{"compound": "hexagonal boron nitride", "system": "Mg incorporated on the B sublattice, at the measured lattice, charge +1, spin 1, about C3v symmetry, nucleus: B with 3 N at 1.44 to 1.45 Å, 3.82 Å from the atom with the most spin, mean of 3 alike", "method": "DFT-HSE06", "¹¹B quadrupolar coupling constant CQ [MHz]": 3.71, "asymmetry of the EFG tensor": 0.04, "Voronoi atomic spin population ρ [electrons]": -0.002, "PAW-sphere p spin population of the atom [electrons]": -0.001}